compound  system  functional  remark  result
Cl substituting for Co at the coincidence interface of Si-terminated CoSi2(111) with Ti(0001)  one solute atom per 0.86 nm², matched at 7:12 surface cells, rotated by 10.9°, Ti strained by -2.2% and -2.2%  r2SCAN  this method missed its lab check; an idealized interface, with no sites tried inside the Ti; the partner has distorted; the fracture surfaces are metastable; a lower, rearranged form isn't counted; the host has moments that may be an artifact; the interface was relaxed in a higher electronic state; the conductor would break within itself first  Rice-Wang change in the work of separation per solute atom (negative if embrittling) (solute on the CoSi2 fracture surface) -3.45 eV; change in the work of separation per area (solute on the CoSi2 fracture surface) -0.65 J/m²
N on the O site at the 180° ferroelectric domain wall on the (100) plane in tetragonal BaTiO3  with a and b clamped to SrTiO3, charge -1, defect at (0.5, 0.5, 0) of the non-polar parent's cell, one defect per 65 Å² of wall  r2SCAN+rVV10  -  shortest bond of N (at its best place at the wall) 1.79 Å; Bader charge of N (at its best place at the wall) -1.52 e; shortest bond of N (in its preferred domain) 1.79 Å; Bader charge of N (in its preferred domain) -1.52 e
wurtzite GaN  point defect Sn_Ga, charge +1, no free-carrier scattering, averaged over directions  HSE06 (partly with r2SCAN force constants) + T-matrix and Boltzmann transport  the same calculation in r2SCAN missed its lab check on dopants that give free carriers; the defect's scattering is probably a little low  lattice thermal conductivity at 300 K (1e17 defects/cm³) 238 W/(m K); lattice thermal conductivity at 300 K (1e18 defects/cm³) 237 W/(m K); lattice thermal conductivity at 300 K (1e19 defects/cm³) 225 W/(m K); lattice thermal conductivity at 300 K (1e20 defects/cm³) 162 W/(m K); lattice thermal conductivity at 300 K (1e21 defects/cm³) 72.0 W/(m K)
gas-phase reaction Zn(vinyl)Cl → ZnCl + vinyl  -  PBE0-D3(BJ)  not checked against measurements  bond dissociation enthalpy at 298 K 327.0 kJ/mol; reaction entropy at 298 K and 1 bar 159 J/(mol K)